Computed values

La3Rh2C2N3 in I4/mmm, O substituting for C, 1 in 10 by r²SCAN+D3(BJ) → substitution energy -0.38 eV
Ti3CoNi3Zn in Cm by MACE-MPA-0 (machine-learned potential) → mixing enthalpy with respect to R-3m Ti<sub>3</sub>Co<sub>4</sub>Zn and R-3m Ti<sub>3</sub>Ni<sub>4</sub>Zn -4.658 meV per atom
Zn<sub>4</sub>Au<sub>3</sub>MgBa<sub>2</sub> in P-4m2, tetragonal by HSE06 → density of electronic states g(E) within roughly 0.4 eV on either side of the Fermi level 0.451 states/eV per atom
(100)-oriented MgAg$_{2}$SiTe$_{4}$ surface in I-42m, 12.6-Å-thick slab by PBEsol → electron affinity 4.73 eV
GaBPSb in Cm, monoclinic, silicon incorporated on the phosphorus sublattice (next to 1 B), 1 in 6 by PBEsol → density of electronic states g(E) within roughly 0.4 eV on either side of the Fermi level 0.116 states/eV per atom
SnZr<sub>2</sub>Mg in I4/mmm, tetragonal, neutral magnesium on the tin site, 36-atom cell by r2SCAN → average nearest-neighbor outward relaxation at the defect site -0.011 Å, maximum host-atom displacement 0.041 Å
CuMgP(110) slab in F-43m, cubic, 8.2 Å film by TASK → ionisation energy 3.29 eV
Ni<sub>5</sub>Si in Cmmm, orthorhombic by r2SCAN → magnetization M 0.31 μB/atom
AuMg<sub>3</sub>N in Pm-3m, cubic, neutral nitrogen vacancy, 40-atom cell by r2SCAN (remark: doubtful) → density of electronic states g(E) within roughly 0.4 eV on either side of the Fermi level 0.302 states/eV per atom
Sc<sub>2</sub>KRbAs<sub>2</sub>O(100) slab in I4mm, tetragonal, 8.7 Å film by PBEsol → ionisation energy 2.06 eV
Ga<sub>2</sub>Zn<sub>2</sub>Pt<sub>2</sub>Mg in R-3m, rhombohedral, palladium incorporated on the platinum sublattice, 1 in 8 by rev-vdW-DF2 (remark: doubtful: it includes the strain energy of another functional's geometry) → substitution energy 0.36 eV
Sc4Mo4Cr15Co in R3m by r2SCAN → cell parameter a 9.688 Å, lattice parameter c 12.00 Å